Calculated properties

| crystal | symmetry | measured | functional | formation enthalpy [eV atom⁻¹] |
|---|---|---|---|---|
| MnHf(BO3)2 | R-3, no. 148 | - | r2SCAN+U | -2.9 |
| IrOF4 | P-1, no. 2 | - | r2SCAN | -1.4 |
| ZnGa2O2 | P21/c | - | r2SCAN | -1.4 |
| CaMgCoSnS4 | P3m1, no. 156 | - | r2SCAN | -1.2 |
| Al4SiC2 | P63/mmc, no. 194 | - | r2SCAN | 0.0 |
| NaAgF4 | I4/mcm, no. 140 | - | r2SCANh | -1.9 |
| Tl2RaGeTe4 | P21/c, no. 14 | - | r2SCAN | -0.7 |
| ScNbO3 | R-3, no. 148 | - | r2SCAN | -3.1 |
| MnAs2Te4 | R-3m, no. 166 | - | r2SCAN+rVV10 | -0.1 |
| Mn3RhB | Pm-3m, no. 221 | - | r2SCAN | 0.0 |
| ordered Ti2MnIn0.5Al0.5 | P-4m2, no. 115 | - | r2SCAN | -0.3 |
| RhVS3 | P3, no. 143 | - | r2SCAN+rVV10 | -0.9 |
| NiSc2SbO6 | P-31m | - | r2SCAN+U+rVV10 | -2.4 |
| ScGa3O6 | R3, no. 146 | - | r2SCAN | -2.5 |
| CrVO(PO4) | C2/c | - | r2SCAN | -2.5 |
| Li2NiMo3N6 | P6322, no. 182 | - | r2SCAN | -0.6 |
| CoS | F-43m, no. 216 | CoS (α): formation enthalpy = -19.8 kcal/mol (298 K) | r2SCAN+rVV10 | -0.5 |
| Al5N4 | Cm | - | r2SCAN | -1.4 |
| Ga2O2(SeO3) | P21/c | - | r2SCAN+rVV10 | -1.6 |
| Sc3MoN5 | P-1, no. 2 | - | r2SCAN | -1.5 |
| BiAl2Se5 | P21/c | - | r2SCAN+rVV10 | -0.7 |
| Al2Ge2O7 | C2/c, no. 15 | - | r2SCAN | -2.5 |
| ScNbSe4 | P1, no. 1 | - | r2SCAN+rVV10 | -1.3 |
| ScTiFe3Si | P63mc, no. 186 | - | r2SCAN | -0.4 |